Computed values

Task: estimate the GGA-PBE result for GdGa3O6 (Cm) (+3.6% biaxial strain in the (001) plane).
Answer: lattice parameter along the a axis 13.37 Å, cell length b 3.385 Å, lattice constant c 6.021 Å, crystallographic density D_x 5.780 g/cm3, average nearest-neighbor distance ⟨d_NN⟩ 1.937 Å and minimum distance from O to its nearest neighbors 1.829 Å

Task: estimate the PBE+U result for Sr3Mn2WO9 (P63mc).
Answer: lattice parameter along the a axis 5.686 Å and lattice constant c 14.36 Å

Q: What does rev-vdW-DF2 give for ScGe2SbTe5 (P3m1) (+0.8% uniaxial strain along [1-100])?
A: The lattice parameter along the a axis is 4.237 Å, the lattice constant c is 17.02 Å, the crystallographic density D_x is 5.989 g/cm3, the average nearest-neighbor distance ⟨d_NN⟩ is 2.929 Å, the minimum distance from Sb to its nearest neighbors is 2.972 Å and the longest Sb bond length in the first coordination shell is 3.266 Å.

Task: estimate the r²SCAN result for Cd3PAs (Cmme, orthorhombic).
Answer: lattice parameter along the a axis 8.744 Å, cell length b 9.028 Å, lattice constant c 6.303 Å, crystallographic density D_x 5.916 g/cm3 and average nearest-neighbor distance ⟨d_NN⟩ 2.697 Å

Q: What does rev-vdW-DF2 give for WTiSeTe3 (P3m1, trigonal) (under 2 GPa)?
A: The lattice parameter along the a axis is 3.540 Å, the lattice constant c is 13.14 Å, the crystallographic density D_x is 8.075 g/cm3, the average nearest-neighbor distance ⟨d_NN⟩ is 2.674 Å, the minimum distance from Te to its nearest neighbors is 2.729 Å and the longest Te bond length in the first coordination shell is 2.777 Å.

Task: estimate the GGA-PBEsol result for Ga4InN5 (R-3m) (-0.5% biaxial strain in the (0001) plane).
Answer: lattice parameter along the a axis 3.029 Å, lattice constant c 37.51 Å, crystallographic density D_x 7.750 g/cm3, average nearest-neighbor distance ⟨d_NN⟩ 2.133 Å, minimum distance from N to its nearest neighbors 2.107 Å and longest N bond length in the first coordination shell 2.265 Å

Q: What does GGA-PBE give for ScAlO3 (R32, rhombohedral) (+1% biaxial strain parallel to (0001))?
A: The lattice parameter along the a axis is 5.162 Å, the lattice constant c is 13.61 Å, the crystallographic density D_x is 3.805 g/cm3, the average nearest-neighbor distance ⟨d_NN⟩ is 1.982 Å, the minimum distance from O to its nearest neighbors is 1.938 Å and the longest O bond length in the first coordination shell is 2.040 Å.
In the lab, unstrained ScAlO3 (perovskite, Pnma) shows a density of 4.28 g/cm³.

Task: estimate the GGA-PBEsol result for In3As2Sb (Imm2, orthorhombic).
Answer: lattice parameter along the a axis 4.412 Å, cell length b 13.23 Å, lattice constant c 6.225 Å, crystallographic density D_x 5.632 g/cm3 and average nearest-neighbor distance ⟨d_NN⟩ 2.665 Å

Q: What does GGA-PBE give for HfZr3O8 (P-4m2) (+0.8% biaxial strain in the (001) plane)?
A: The lattice parameter along the a axis is 3.638 Å, the lattice constant c is 10.48 Å, the crystallographic density D_x is 6.944 g/cm3, the average nearest-neighbor distance ⟨d_NN⟩ is 2.082 Å, the minimum distance from Zr to its nearest neighbors is 2.081 Å and the longest Zr bond length in the first coordination shell is 2.083 Å.

Q: What does r²SCAN give for TaNbCN (Pm) (+1.5% uniaxial strain along [100])?
A: The lattice parameter along the a axis is 5.791 Å, the cell length b is 3.249 Å, the lattice constant c is 5.812 Å, the crystallographic density D_x is 9.107 g/cm3, the average nearest-neighbor distance ⟨d_NN⟩ is 2.033 Å and the minimum distance from N to its nearest neighbors is 2.019 Å.

Task: estimate the PBE+D3(BJ) result for ordered Hf0.5Zr0.5TaS4 (P2/m, monoclinic) (under uniaxial strain of -3% in the [010] direction).
Answer: lattice parameter along the a axis 6.043 Å, cell length b 3.343 Å, lattice constant c 11.54 Å, crystallographic density D_x 6.328 g/cm3, average nearest-neighbor distance ⟨d_NN⟩ 2.475 Å and minimum distance from S to its nearest neighbors 2.463 Å

Q: What does r²SCAN give for Nb4W3Mo (Pm) (-3% biaxial strain in the (001) plane)?
A: The lattice parameter along the a axis is 2.714 Å, the cell length b is 8.818 Å, the lattice constant c is 5.541 Å, the crystallographic density D_x is 12.89 g/cm3, the average nearest-neighbor distance ⟨d_NN⟩ is 2.713 Å and the minimum distance from W to its nearest neighbors is 2.711 Å.